{"formula": "rhodium thermal ALD on the Rh(111) surface by alternating Rh(CH2CHCH2)(CO)2 and CH3CH2OH pulses", "case": "doses: 10 Pa for 2 s then 100 Pa for 10 s, with 5 s purges", "xc": "a mean-field microkinetic model on RPBE//rev-vdW-DF2 (worse than guessing on published processes)", "remark": "this model missed its lab check; the model has no sink for the precursor's carbon, so any that stays limits growth; no growth of Rh, with solid C favoured; that may be false, as this functional puts deposition too far uphill", "net Rh gain per ALD cycle at a substrate temperature of 100 °C [atoms/nm²]": 0.00}